First-principles data

Crystal	Symmetry	System	Theory	Result
Zr6VGa2	P-62m, no. 189	(10-10) facet, film 6.5 angstroms in thickness	MACE-MPA-0 (machine-learned potential)	surface energy 1.53 J/m2
HfZnGa6	P4/mmm, no. 123	neutral V_Hf defect, supercell size: 32 atoms, reference: pure elements	DFT-r2SCAN	formation energy 1.94 eV